| Formula | Symmetry | System | Method | Remark | Result |
|---|---|---|---|---|---|
| α-PbO₂ phase of TiO₂ with 1 Sc substituting for Ti and 1 F for O per 8-formula-unit cell | - | most stable configuration found, fully relaxed cell | r2SCAN+rVV10 | this method missed its lab check; these methods wrongly put other TiO2 phases below rutile; the α-PbO2-type cell's phonons weren't tested | energy relative to the rutile phase -17.0 meV per formula unit |
| otherwise H-terminated Si(001)-(2×1) | - | reaction PH2* + H* → PH* + H2(g) (elimination from an adsorbed fragment; the group's H leaves with the other site's H) at the two atoms of one dimer (Ge-PH2 and Ge-H), slab model with a 2.36 nm² lateral cell | rev-vdW-DF2//r2SCAN+rVV10 | not checked against measurements; its electronic state is in doubt; the path's product lies well above the lowest | reaction energy (to the separated products) 1.99 eV; desorption energy of the gaseous product 0.06 eV |
| a free-standing (100) film of 8 cation layers cut from polar orthorhombic (Pca21) HfO2 | - | polar axis c, with 2 × (O replaced by 2 F) on each face per 25 Å² cell | r2SCAN+rVV10 | not checked against measurements | polar displacement in the film's middle as a share of the bulk's (along the bulk's direction) 100 %; polar displacement of the cations relative to the anions in the film's middle (in-plane magnitude) 0.289 Å; polar displacement of the cations relative to the anions in the film's middle (out-of-plane magnitude) 0.000 Å |
| fcc Au Σ99 STGB (tilt axis [11̄0], boundary plane (557)) | - | - | DFT-PBEsol | the same calculation in r2SCAN missed its lab check; a lower structure may exist; may depend on the cell's size | grain boundary energy 0.378 J/m² |
| InGaZnO₄ in a low-density amorphous state at 4.75 g/cm³ | - | O atom (bonded to 2 In and 1 Ga; 3.90 Å from the defect) at an O vacancy (charge +2; the missing O was bonded to 2 In and 1 Zn; nearest metals In at 2.2 Å, Zn at 2.3 Å, In at 2.4 Å, Ga at 3.2 Å and In at 3.5 Å) | DFT-r2SCAN | not checked against measurements; a learned potential made the glass; includes a lasting rearrangement of the glass; without the cell's charged background, about 0.2 eV higher per unit of positive charge; with the core hole its sign may differ | initial-state O 1s binding-energy shift (relative to its element's mean in the defect-free film) 0.38 eV; initial-state O 1s binding-energy shift (relative to the same atom without the defect) 0.39 eV |
| bixbyite In2O3 | Ia-3 | N on O's site next to Si on In's site, charge 0, C1 symmetry, local vibrational mode: the highest of 7 found about its light atoms, shared by the defect's Si and N | HSE06 at r2SCAN's lattice | its lab check passed, but had no case like this; the structure may be metastable in r2SCAN | harmonic wavenumber 877 cm-1 |
| amorphous Ga-Zn mixed oxide with a molar Ga-to-Zn ratio of 1:5 | - | O atom (neighbours Zn at 1.95 Å (which has 4 O), Zn at 1.97 Å (4 O), Zn at 1.97 Å (4 O), Zn at 2.00 Å (4 O)), defect-free, melt-quenched sample 2 | DFT-r2SCAN | not checked against measurements; a learned potential made the glass | initial-state O 1s binding-energy shift (relative to its element's mean in the defect-free film) -0.26 eV |
| cubic copper | Fm3̄m | tensile loading in the [210] direction, uniaxial stress state | DFT-PBEsol | not checked against measurements | engineering tensile strain at the peak stress 7.5 % |
| tetragonal dihafnium silicide | I4/mcm | v_Si | DFT-PBEsol | the same calculation in r2SCAN missed its lab check on diffusion in compounds; a lower path may exist | migration barrier (in the basal plane) 6.37 eV; activation energy of diffusion, formation plus migration (in the basal plane, stoichiometric crystal at 300 °C) 8.95 eV |
| alpha-quartz germanium oxide | - | B_Ge, charge +1, spin 1, about C1 symmetry, nucleus: O with 1 B at 1.44 Å and 1 Ge at 1.81 Å, 2.41 Å from the atom with the most spin | r2SCAN on HSE06 geometries | a lower, rearranged state exists; in a test radical the isotropic part was over 25% off the all-electron value | isotropic ¹⁷O hyperfine coupling a -25.0 MHz; axial ¹⁷O hyperfine coupling b (A∥ = a + 2b) -23.8 MHz |
| Rh–hfac bond cleavage on Rh(111) (Rh(hfac)(CO)* → Rh(CO)* + hfac*) | - | hfac: hexafluoroacetylacetonate | rev-vdW-DF2 | - | Rh-O distance in the transition state (breaking bond) 2.77 Å; magnitude of the transition state's imaginary frequency (rigid slab) 63 cm-1; net Bader charge on the adsorbate in the transition state -1.11 e; zero-point correction to the forward barrier -0.03 eV |
| dissociative attachment process e + GaCl₂I → Cl + GaClI⁻ in the gas phase | - | - | r2SCAN-D4//ωB97X-D3(BJ) | not checked against measurements | thermochemical threshold energy at 0 K 0.99 eV |
| amorphous In-Ga-Zn oxide (In:Ga:Zn = 4:1:1) | - | In atom (bonded to 5 O; 3.37 Å from the defect) at an O vacancy holding one H (charge -1; as H on metal; the missing O was bonded to 3 In and 1 Ga; nearest metals In at 1.6 Å, In at 1.7 Å, In at 2.5 Å, In at 3.3 Å and In at 3.4 Å) | LAK on r2SCAN geometries | such values missed their lab check, which had only other elements; a learned potential made the glass; it may ionize in a larger cell; metals trap two of the electrons, and in HSE06 such forms are almost never as stable as charge +1 | quadrupole coupling C_Q of ¹¹⁵In 173 MHz |
| interstitial H near the pseudomorphic Al₀.₂₅Ga₀.₇₅N/GaN(0001) interface | - | in GaN, 2.5 Å from interface 2 on its N face (0001̄) facing Al₀.₂₅Ga₀.₇₅N, relaxed with 1 N bond(s) at charge +1 and 3 Ga bond(s) at charge -1 | TASK | one site in one model; the same calculation in HSE06 missed its lab check | effective correlation energy U (charge 0) -1.93 eV |
| amorphous SiO₂ surface with an OH density of 4.1 nm⁻² | - | tricarbonyl(1,3-cyclohexadiene)ruthenium adsorbed on a full inhibitor layer of acetic acid (bound by AcOH + OH* → C2H3O2* + H2O; 3.4 per nm²), less one molecule per cell,, 1.45 nm² of surface per supercell | transition-state theory on rev-vdW-DF2//r2SCAN+rVV10 | not checked against measurements; one patch of a glass that a learned potential made; the slab has a lower form; with estimated vibrations | log10 of the rate constant of molecular desorption in s⁻¹ (150 °C) 12.6 |
| 5-layer stack of WSe2 in AbA BcB CbC BaB AbA stacking | - | stacking written from the bottom layer up, anion sites capitalized | DFT (LDA) | not checked against measurements | mean electrostatic potential at layer 2's atoms minus layer 1's (from the bottom) -50.7 mV; mean electrostatic potential at layer 3's atoms minus layer 2's (from the bottom) -2.5 mV; mean electrostatic potential at layer 4's atoms minus layer 3's (from the bottom) -62.9 mV; mean electrostatic potential at layer 5's atoms minus layer 4's (from the bottom) -14.3 mV |
| Mo(100) slab with a single Si-for-Mo substitution at 1.4 Å depth | - | - | r2SCAN+rVV10 on rescaled rev-vdW-DF2 geometries | the same calculation in rev-vdW-DF2 missed its lab check on pure metals | substitution energy (Si taken from solid Si, Mo returned to solid Mo) -0.23 eV; segregation energy (from the like site 4.6 Å deep, negative if this site is favored) -0.12 eV |
| Cu substituting for Al at the coincidence interface of Al3Sc(111) with O-terminated α-quartz SiO2(0001) | - | most stable site, one solute atom per 0.87 nm², matched at 3:4 surface cells, rotated by 30°, SiO2 strained by 1.7% and 1.7% | DFT-r2SCAN | an idealized interface, with no sites tried inside the SiO2; the partner has distorted; a lower structure may exist | shortest Cu-Al distance from the solute 2.33 Å; Bader charge of the Cu solute -2.87 e; Voronoi volume of the Cu solute 16.1 Å³ |
| amorphous In-Ga-Zn oxide (In:Ga:Zn = 2:2:1) | - | O atom (bonded to 2 In and 1 Ga; 3.41 Å from the defect) at interstitial H (charge -1; as a hydroxyl; nearest metals Ga at 2.4 Å, Zn at 2.4 Å, Ga at 2.6 Å, In at 2.8 Å and Zn at 2.9 Å) | HSE06 on r2SCAN geometries | such values missed their lab check; a learned potential made the glass; it may ionize in a larger cell; metals trap two of the electrons, and in HSE06 such forms are almost never as stable as charge +1 | quadrupole coupling C_Q of ¹⁷O 5.55 MHz |
| formation of [Co(C₃H₁₀N₂)(H₂O)₄]²⁺ from [Co(H₂O)₆]²⁺ and C₃H₁₀N₂ with release of 2 H₂O in aqueous solution | - | ligand, in any protonation state: 1,3-diaminopropane | ωB97M-V/SMD//B3LYP-D4 with no outer waters | this method missed its lab check; the method's mean absolute error on like measurements is 8.1 log units | log10 of the binding constant at 25 °C 11.0; standard Gibbs energy of reaction at 25 °C -63.0 kJ/mol |
| reaction B2* → 2 B* on Ru/Si-terminated CsCl-type RuSi(110) | - | - | harmonic transition-state theory on optB88-vdW//rev-vdW-DF2 | the same calculation in rev-vdW-DF2 missed its lab check on barriers | log10 of the forward rate constant in s⁻¹ (200 °C) 6.8; log10 of the forward rate constant in s⁻¹ (300 °C) 7.9; log10 of the forward rate constant in s⁻¹ (400 °C) 8.7; log10 of the backward rate constant in s⁻¹ (300 °C, per site at unit coverages) 10.7 |
| gas-phase dissociative electron attachment e⁻ + GeMe(OH)2 → GeMe(OH) + OH⁻ | - | - | r2SCAN-D4//ωB97X-D3(BJ) | not checked against measurements | thermochemical threshold energy at 0 K 1.23 eV |
| Ti(CH₃)Cl₃* → TiCl₃* + CH₃* on Si-terminated C54-TiSi₂(111) | - | - | harmonic transition-state theory on rev-vdW-DF2 | this method missed its lab check on barriers; the surface itself rearranges | log10 of the forward rate constant in s⁻¹ (200 °C) 10.9; log10 of the forward rate constant in s⁻¹ (300 °C) 11.1; log10 of the forward rate constant in s⁻¹ (400 °C) 11.3; log10 of the backward rate constant in s⁻¹ (300 °C, per site at unit coverages) 7.7; log10 of the reaction probability per collision from the gas (300 °C) 0.0 |
| aqueous cleavage of the B-N bond of B(OH)2-NHBH2 (a cluster model of boron nitride) by HF2⁻ | - | 3 additional explicit water molecules, 1 M etchant, associative mechanism | ωB97M-V/SMD//B3LYP-D4 | this method missed its lab check | Gibbs energy barrier at 25 °C (largest rise from the reactants or any minimum reached first) 64.5 kJ/mol; log10 of the Eyring rate per bond in s⁻¹ (25 °C, 1 mol/L of etchant) 1.5; log10 of the second-order Eyring rate constant per bond in L mol⁻¹ s⁻¹ (25 °C, dilute limit) 1.5 |
| a-Si₃N₄ with 4.3 NH₂/nm² and 4.3 NH/nm² | - | H2 adsorbed on a full inhibitor layer of trichloro(propyl)silane (bound by Si(nPr)Cl3 + H* → SiC3H7Cl2* + HCl; 2.6 per nm²), cell footprint 1.16 nm², gas pressure set to 10 Pa | transition-state theory on rev-vdW-DF2//r2SCAN+rVV10 | r2SCAN+rVV10 missed its lab check on layers' densities and losses; one patch of a glass that a learned potential made; the slab has a lower form | log10 of the equilibrium fractional coverage by the intact molecule, ignoring reactions (250 °C) -7.9 |
| Ti4P3 | I-43d | r2SCAN structure | DFT-r2SCAN | - | mean Fermi velocity 3.07 ×10⁵ m/s |
| monoclinic gallia | - | Ni_Ga, charge -1, spin 1, on the Ga site with 6 O at a mean 2.00 Å, about Cs symmetry, nucleus: O with 2 Ga at 1.80 Å and 1 Ni at 2.01 Å, 2.01 Å from the atom with the most spin | r2SCAN on HSE06 geometries | - | quadrupole coupling eQVzz/h of ¹⁷O 6.46 MHz; net spin on the atom (in its Voronoi cell) 0.036 electrons |
| Si(110), with one H on each top Si atom | - | reaction Si-H* + MoO2Cl2 → Si-MoO2Cl* + HCl (ligand exchange on a hydrogen-ended surface), 1.25 nm² cell | r2SCAN+rVV10 | not checked against measurements | adsorption energy before reaction (negative if bound) -0.34 eV; reaction energy (from the separated reactants to the separated products) 0.81 eV; reaction energy (from the separated reactants to the adsorbed products, before desorption) 0.63 eV; desorption energy of the gaseous product 0.18 eV |
| gaseous titanium tetraiodide (TiI4) | - | I atom (bonded to Ti; one of 4 alike), isolated, in vacuum | r2SCAN+rVV10 | - | bond length I-Ti 2.54 Å |
| isolated W adatom on W(110) with 0.25 ML of Ga substituted into the surface layer | - | - | transition-state theory on RPBE with r2SCAN+rVV10's prefactor | not checked against measurements; the added element's arrangement is assumed; the prefactor is assumed, and may be tenfold off | rate per path of exchange with a surface atom (25 °C) 1.8e-16 s⁻¹; rate per path of exchange with a surface atom (100 °C) 7.6e-11 s⁻¹; rate per path of exchange with a surface atom (250 °C) 0.00019 s⁻¹; rate per path of exchange with a surface atom (400 °C) 0.69 s⁻¹ |
| filled skutterudite LaOs₄As₁₂ | - | structure optimized with r2SCAN | DFT-PBEsol | - | ballistic conductance per area (across the (001) plane) 0.237 ×10¹⁵ S/m²; ballistic conductance per area (across the (110) plane) 0.242 ×10¹⁵ S/m²; ballistic conductance per area (across the (111) plane) 0.252 ×10¹⁵ S/m² |
| near-interfacial (V_O + SH) defect in a-SiO₂/a-InGaZnO₄ heterostructure model 2 | - | 0.5 Å from interface 1 on the amorphous InGaZnO₄ side | HISS | one site in one model; includes a wider rearrangement of the stack; a lower structure may be missing; the passivant doesn't stay bonded at the defect; not checked against measurements | binding energy (positive if bound) relative to a free SH radical (Fermi level at the VBM of amorphous InGaZnO4) 0.85 eV; binding energy (positive if bound) relative to a free SH radical (Fermi level at mid-gap of amorphous InGaZnO4) 2.63 eV |